Calculations on the gas-phase oxidative addition NiCl2 + CH3OH → NiH(CH3O)Cl2 with ωB97M-V//ωB97X-D3(BJ) (remark: this method missed its lab check on transition metals' reaction enthalpies; a species has a lower, rearranged form; a species is a high-lying triplet, not what would really form) yield a heat of reaction ΔH at 298 K of 224.6 kJ/mol, a Gibbs free energy of reaction at 100 °C and 1 bar of 270.6 kJ/mol, a Gibbs free energy of reaction at 200 °C and 1 bar of 283.3 kJ/mol, a Gibbs free energy of reaction at 300 °C and 1 bar of 295.7 kJ/mol and a Gibbs free energy of reaction at 400 °C and 1 bar of 307.9 kJ/mol.
Calculations on a C atom (in C9H24HfN3; bonded to 2 H, N and C; one of 3 alike) of reacted Hf(NEtMe)4 (split into C9H24HfN3 (on Mo and O) and C3H8N (on Mo)) on Mo(110) with half a monolayer of O adsorbed at three-fold hollows in a (2×1) pattern (adsorbed at an areal density of 0.55/nm²) with RPBE ΔSCF on r2SCAN+rVV10 geometries (remark: its lab check passed, but had no case like this; other products may be lower; the hole is probably overscreened in this small cell; a charge-transfer final state, so the main line may lie higher) yield a C 1s BE (vs. EF, one-point calibration to experiment) of 285.98 eV.
With r²SCAN, we obtain for O_i at the core of the mixed threading dislocation with b = 1/3⟨11-23⟩ in AlN (aluminum nitride) (space group P6₃mc, No. 186) (b = (1/3)⟨11-23⟩, u = [0001], gliding on (11̄00), lowest-energy core of those found, linear defect density 1/(10.0 Å)) a shortest interatomic distance to O at the core in charge state 0 of 1.78 Å, a net atomic charge of O at the dislocation core from Löwdin population analysis, charge state 0 of -0.82 e, a separation between the most favourable binding site and the centre of the dislocation core in charge state 0 of 3.7 Å and a Voronoi excess volume, before segregation, of its most favourable core site at charge 0 of 5.1 %.
With rev-vdW-DF2, we obtain for Al(CH3)3 adsorbed on Al-terminated RuAl(100) precovered with 2.5 Me-amd per nm² (1.61 nm² cell, Me-amd: N,N'-dimethylacetamidinate) (remark: this method missed its lab check on clean surfaces) an adsorption energy E_ads (negative = bound) of -1.01 eV.
With r2SCAN ΔSCF on HSE06 geometries, we obtain for a Si atom (bonded to 1 H at 1.51 Å, 1 O at 1.68 Å and 2 Si at 2.32 to 2.35 Å; bonded to the added H; 0.3 Å into the Si from the interface) at interstitial H (charge -1; 1.1 Å into the amorphous SiO2 from the interface) in a stack of SiO₂/Si(110) (remark: atoms' shifts narrowly missed their lab check; one small model of the interface; the frozen core made Si's shifts 12% too large in test molecules) a binding-energy shift of the Si 2p photoemission line from its mean position in the defect-free Si interior of 0.17 eV.
Calculations on an O atom (neighbours Ga at 1.81 Å (which has 4 O), Zn at 1.93 Å (4 O), Zn at 2.01 Å (4 O)) in a-GaZnO (Ga:Zn = 2:1) (quenched sample no. 4, free of defects, convolved with a 1 eV broadening function, energies calibrated on the observed peak of ZnO) with r2SCAN with a full core hole (remark: such values missed their lab check; a learned potential made the glass) yield an O K-edge onset energy (σ = 0.25 Mb) of 532.11 eV, an O K-edge XAS intensity-weighted average energy (IWAE, 528–548 eV) of 538.50 eV, an energy of the 1st of 2 peaks in the oxygen K-edge X-ray absorption spectrum of 533.7 eV and an O K-edge absorption peak energy (2nd of 2 peaks) of 537.7 eV.
With r2SCAN+rVV10, we obtain for one Cl2 molecule in a-TiSi₂O₆ (min.-energy site, 1 cell, d(center–nearest atom) = 2.98 Å in pristine glass, min. contact d(Cl···O) = 3.22 Å) (remark: not checked against measurements; a learned potential made the glass; bonds of the glass change; for the intact gas, which may also react with the glass) a gas insertion energy E_ins (w.r.t. the free gas, negative for binding) of -0.57 eV and a ZPE term in the dissolution energy of 0.02 eV.
With GGA-PBEsol, we obtain for the band of the wag of H bonded to two B (mixed with the motion of the slab's own bonds; Si-B stretch of BH bonded to B and Si; the lower in wavenumber of 2 such; one mode per cell) at the reacting site after the step Si-H* + B2H6 → Si-B2H5* + H2 on Si(100)-(2×1):H with one H bonded to each Si of every dimer (lateral cell size 1.2 nm²) (remark: not checked against measurements; the product may have lower forms) an absolute IR intensity A per cell (E-field perpendicular to the surface) of 3.1 km/mol.
With harmonic transition-state theory on r2SCAN+rVV10//rev-vdW-DF2, we obtain for the reaction CoH(PF₃)₄* → CoH(PF₃)₃* + PF₃* on Co/Si-terminated CoSi(100) precovered with 5.1 CH₃ per nm² (simulation cell of 1.56 nm² in the surface plane) (remark: the same calculation in rev-vdW-DF2 missed its lab check on clean surfaces' barriers; it may split as it lands; only an estimate, as no saddle converged; the slab's lower magnetic state isn't used; may be too fast, as any rise to the separated fragments isn't counted) a log10 kf(200 °C) in s⁻¹ of -5.0, a log10 kf(300 °C) in s⁻¹ of -2.2 and a log10 kf(400 °C) in s⁻¹ of -0.2.
With RPBE//rev-vdW-DF2, we obtain for the dissociation of adsorbed SiF₂I into adsorbed SiFI and F on Mo/Si-terminated tetragonal MoSi₂(110) (remark: not checked against measurements) a ΔE_rxn (species adsorbed separately) of 0.92 eV.
Calculations on the elementary step AlH(CH₃)₂* → Al(CH₃)₂* + H* on the Al/Ni-terminated NiAl(110) surface precovered by 2.4 acac nm⁻² (1.64 nm² cell, acac: acetylacetonate) with rev-vdW-DF2 (remark: this method missed its lab check on clean surfaces' barriers; the layer rearranges into a lower form than its reference) yield an activation energy of the reverse reaction from the separately adsorbed products of 0.57 eV.
With LDA, we obtain for tetragonal HfO₂:Ca,Ta (P42/nmc, 6.25% Ca and 12.5% Ta relative to all cations) (no applied stress, one SQS realization with cell contents Hf₂₆Ta₄Ca₂O₆₄) (remark: the same calculation in r2SCAN+rVV10 missed its lab check; the tetragonal cell is distorted, and is tetragonal only on average) a ⟨ε^S⟩, static relative permittivity of 35.5, a smallest eigenvalue of the static εr tensor at zero strain change of 20.6, an ε2^S (static, ε1^S ≤ ε2^S ≤ ε3^S, principal values) of 37.0 and a maximum principal static dielectric constant, strain-clamped of 49.0.
With ωB97X-D3(BJ), we obtain for the gas-phase protonolysis of (EtCp)Rh(CO)2 by HCl, giving RhCl(CO)₂ and EtCpH (EtCpH: 1-ethylcyclopentadiene) a ΔSr(T = 298 K, P = 1 bar) of 46.8 J/(mol K) and a zero-point energy correction to the reaction enthalpy of 8.0 kJ/mol.
Calculations on an In atom (bonded to 5 O; 2.75 Å from the defect) at an O vacancy (charge +2; the missing O was bonded to 1 In and 3 Zn; nearest metals Zn at 2.5 Å, In at 2.8 Å, Zn at 2.9 Å, Zn at 3.0 Å and Zn at 3.1 Å) in amorphous In-Zn oxide (In:Zn = 1:2) with r²SCAN (remark: such values missed their lab check, which had only other elements; a learned potential made the glass; the sign means little, as η is near 1) yield a ¹¹⁵In C_Q of 190 MHz and an EFG tensor asymmetry of 0.98.
Calculations on a nitrogen–hydrogen defect pair (N_O–Hᵢ) in hexagonal lanthanum oxide (space group P3̄m1, No. 164) (charge -1, spin 1/2, on the O site with 6 La at a mean 2.73 Å, about C3v symmetry, nucleus: La with 7 O at 2.33 to 2.75 Å, 5.87 Å from the atom with the most spin, mean of 3 alike) with r2SCAN on HSE06 geometries (remark: hardly checked against measurements for such a metal; this charge is never the stable one; the orbital term is left out, and may be large; the isotropic part lacks core polarization) yield a ¹³⁹La Fermi contact hyperfine coupling of 11.0 MHz and a ¹³⁹La dipolar hyperfine term A_dip (A∥ = A_iso + 2A_dip) of -0.27 MHz.
Calculations on the gas-phase silylation WO2Cl2 + Si2Cl6 → WO2(SiCl3)Cl + SiCl4 with PBE0-D3(BJ)//ωB97X-D3(BJ) (remark: not checked against measurements) yield a heat of reaction ΔH at 298 K of 36.6 kJ/mol.
Calculations on a substrate-free layer, 1.13 nm thick, parallel to the (112̄0) plane of MoP (molybdenum phosphide) (space group P6̄m2, No. 187) (thickness: 7 atomic layers, adsorbate: N (ordered, top side only), coverage: 5.6 atoms/nm²) with RPBE on rescaled r2SCAN geometries (remark: functionals differ widely on its moments) yield a highest atom-resolved magnetic moment of 0.00 μ_B.
Calculations on CHC(O)CHC(O)O(ads) on Pt(111) with rev-vdW-DF2 yield a net adsorbate charge (Bader partitioning of the electron density) of -0.69 e, an adsorption-induced work function change at a coverage of one adsorbate per 1.29 nm² of 0.35 eV and a highest unscaled harmonic adsorbate frequency ω_max of 3012 1/cm.
With HSE06-D3(BJ)//r2SCAN+rVV10, we obtain for the reaction CH3* + H* → CH4(g) (recombinative desorption) at two top atoms that face each other across a trough (Si-CH3 and Ge-H) on otherwise saturated H/Si(110) surface (periodic cell with a 1.25 nm² cross section) (remark: r2SCAN+rVV10 missed its lab check on barriers) an activation barrier from the start of the path of 2.65 eV and a backward activation energy from the adsorbed product complex of 0.98 eV.
With G0W0@ωB97X-D3(BJ)//ωB97X-D3(BJ), we obtain for gaseous BCl3(NMe3) (name: trichloro(trimethylamine)boron) (remark: not checked against measurements) a BE of occupied level 13 (levels counted from the highest, degeneracies grouped) of 21.7 eV, a BE of occupied level 14 (levels counted from the highest, degeneracies grouped) of 24.1 eV, a BE of occupied level 15 (levels counted from the highest, degeneracies grouped) of 24.3 eV, a BE of occupied level 16 (levels counted from the highest, degeneracies grouped) of 25.4 eV and a BE of occupied level 17 (levels counted from the highest, degeneracies grouped) of 30.7 eV.
With ωB97X-D3(BJ), we obtain for the gas-phase protolysis YCp3 + N2H4 → Y(NH2NH)Cp2 + CpH a S(TS) − S(separated reactants) at 298 K and 1 bar on the singlet spin surface of -162.3 J/(mol K) and a ZPE correction to the singlet barrier height measured from the isolated reactants of -13.2 kJ/mol.
Calculations on Cl segregated to the Σ3 (112)[11̄0] coherent twin STGB in body-centred cubic W (dopant on W site, 8.13 dopant atoms/nm²) with LAK + Landauer transport (remark: the same calculation in r2SCAN missed its lab check on pure metals' clean boundaries; the solute changed the boundary's structure; may not be converged) yield an added area-specific resistance vs. the undoped boundary of 1.26 fΩ m², a specific resistance (resistance × area) of 2.37 fΩ m², a mean reflection coefficient for electrons of 63.4 % and a Landauer conductance per unit area of 0.2680 ×10¹⁵ S/m².
Calculations on the aqueous conversion of [Te(H3SiO4)(OH)3] (seesaw, singlet, ligand bound by 1 O, protonated at O ×3) to [TeO(H3SiO4)(OH)] (trigonal pyramidal, singlet, ligand bound by 1 O, protonated at O ×3) (balanced by liquid water; ligand, in any protonation state: silicate) with LC-ωPBE-D3(BJ)/SMD//B3LYP-D4 with no outer waters (remark: not checked against measurements) yield a standard Gibbs free energy change at 25 °C of 3.4 kJ/mol.
Calculations on Y on Ga's site in CuAu-I ordered InGaAs2 (space group P-4m2) (an ordered alloy, in its lowest form at each charge) with DD-r2SCAN (remark: not checked against measurements) yield a relaxation volume of the defect with charge 0 of 21.4 Å^3, a slope of the defect formation energy versus biaxial strain in the (001) plane (tensile positive) for charge state 0 of -122 meV/% and a slope of the formation energy with tensile strain under uniaxial stress along [100] of the tetragonal cell, charge 0 of -60 meV/%.